a LaGe contact to Ge(100) was studied in DFT-r2SCAN, where its interface energy equals 0.294 J/m².
Within r2SCAN+rVV10 with HSE06 band edges, P-1 HfZrO4(110) [baddeleyite (110)] on I4/mmm Ca4As2O(101) is found to have a valence offset (film less substrate) of -3.20 eV and a conduction offset (film less substrate) of 0.308 eV.